compound; case; functional; remark; result
pristine ruthenium (0001) substrate; "surface Ru atom (bonded to H and 9 Ru; level with the adsorbate-free surface's top heavy atom; one of 2 alike) beside reacted (benzene)(1,3-cyclohexadiene)ruthenium (split into C12H13Ru (on Ru) and H (on Ru)), surface concentration Γ = 0.99 nm⁻²"; PBEsol ΔSCF on r2SCAN+rVV10 geometries; "its lab check passed, but had no case like this; other products may be lower"; "core-level Ru 3d5/2 binding energy (from the Fermi level, calibrated to one measured line) 279.66 eV; core-level Ru 3d5/2 binding-energy shift (relative to the substrate's own line) -0.33 eV"
bare RuAl(110); "surface Ru atom (bonded to H, 6 Al and 4 Ru, and to 2 C of the adsorbate; 0.2 Å above the adsorbate-free surface's top heavy atom) beside intact adsorbed acetylacetone (enol), coverage 1.00 per nm²"; PBEsol ΔSCF on r2SCAN+rVV10 geometries; "its lab check passed, but had no case like this; its calibration, in a metal, may not carry over"; core-level Ru 3d5/2 binding energy (from the Fermi level, calibrated to one measured line) 278.92 eV